Task: estimate the PBEsol on HSE06 geometries result for silicon-site rhodium (RhSi) in 4H-silicon carbide (4H polytype, charge 0, spin 1/2, on the hexagonal site of Si, about Cs symmetry, nucleus: C with 3 Si at 1.86 to 1.89 Å and 1 Rh at 1.98 Å, 1.98 Å from the atom with the most spin).
Answer: ¹³C Fermi contact term a 0.56 MHz, b(¹³C) (where A∥ = a + 2b) 5.57 MHz and N↑ − N↓ in the atom's Voronoi cell 0.061 electrons

Task: estimate the r²SCAN on HSE06 geometries result for the oxygen–oxygen complex (OC–OC) in diamond (carbon) (charge +1, spin 1/2, about Cs symmetry, nucleus: C with 4 C at 1.53 to 1.55 Å, 2.34 Å from the atom with the most spin) (remark: in a test radical the isotropic part was over 25% off the all-electron value).
Answer: ¹³C Fermi contact term a 32.8 MHz and b(¹³C) (where A∥ = a + 2b) 3.36 MHz